Compound & Symmetry & System & Method & Remark & Shortest anomalous-dispersion wavelength λ_min of a waveguide [nm] \\
\hline
Lu2Si2O7 & P41212 & - & MPB, on r2SCAN with the gap of HSE06 & - & 529 \\
ordered Sn0.5Ge0.5O2 & I41/a & - & MPB, on r2SCAN with the gap of HSE06 & - & 691 \\
SrSn2O5 & Cmcm & - & MPB, on r2SCAN with the gap of HSE06 & - & 625 \\
WS2 & P63/mmc & - & MPB, on r2SCAN with the gap of HSE06 & the shortest wavelength that was tried & 1066 \\
LaBiMgSiO6 & P21 & gap: HSE06 & MPB, on r2SCAN with the gap of HSE06 & - & 595 \\
α-CaSiN2 & - & - & MPB, on r2SCAN with the gap of HSE06 & - & 607 \\
Ca2BAsN4 & I-4 & - & MPB, on r2SCAN with the gap of HSE06 & - & 550 \\
MgZnTi2O6 & R3 & - & MPB, on r2SCAN with the gap of HSE06 & - & 619 \\
Sc2Hf5O13 & R3 & - & MPB, on r2SCAN with the gap of HSE06 & - & 514 \\
LaB3O6 & Cc & - & MPB, on r2SCAN with the gap of HSE06 & - & 513 \\
CuAlGe2N4 & Pc & - & MPB, on r2SCAN+rVV10 with the gap of HSE06 & - & 670 \\
SrCdSeS & R3m & - & MPB, on r2SCAN with the gap of HSE06 & - & 703 \\
LaY3O6 & Ia-3 & - & MPB, on r2SCAN with the gap of HSE06 & - & 600 \\
K2Cu2TiS4 & P42/mcm & gap: HSE06 & MPB, on r2SCAN+rVV10 with the gap of HSE06 & - & 842 \\
Ca3Hf2Ge2Mo3O20 & C2/c & - & MPB, on r2SCAN with the gap of HSE06 & - & 589 \\
hafnon (HfSiO4) & - & gap: G0W0 & MPB, on r2SCAN with the gap of G₀W₀@r2SCAN & - & 479 \\